Simulation summary

We ran LDA on LaPt3S4 (Pm-3n) and found that its density is 9.78 g/cm^3 and its DOS(E_F) is 0.53 per eV per atom.
We ran r2SCAN+rVV10 on the chromium tin selenide CrSnSe3 (R-3) and found that its density is 5.67 g/cm^3, its ΔE vs. competing phases is 108 meV per atom and its E_coh is 3.60 eV/atom.
We ran r2SCAN+rVV10 on Se1 Te1 Zr1 (P2_1/m) and found that its density is 5.71 g/cm^3, its ΔE vs. competing phases is 9 meV per atom and its E_coh is 5.03 eV/atom.
We ran r²SCAN on GdHg3 (P63/mmc) and found that its density is 13.21 g/cm^3, its ΔE vs. competing phases is -33 meV per atom, its E_coh is 1.76 eV/atom and its DOS(E_F) is 0.50 per eV per atom.
When the barium copper zinc oxide Ba7Cu24ZnO32 (P1) is calculated with r2SCAN+U, the density is 5.41 g/cm^3 and the ΔE vs. competing phases is 47 meV per atom.
We ran r²SCAN on TiNb12Sn3 intermetallic (Pmmm) and found that its density is 8.53 g/cm^3, its ΔE vs. competing phases is -5 meV per atom, its E_coh is 5.89 eV/atom and its DOS(E_F) is 1.10 per eV per atom.
We ran r2SCAN+rVV10 on Ca9Sn3O2 (P-3m1) and found that its density is 3.61 g/cm^3, its ΔE vs. competing phases is 18 meV per atom and its E_coh is 4.04 eV/atom.
When Cu2 Ge1 S2 Te1 (Cc) is calculated with r2SCAN+rVV10, the density is 5.26 g/cm^3, the ΔE vs. competing phases is 22 meV per atom and the E_coh is 3.78 eV/atom.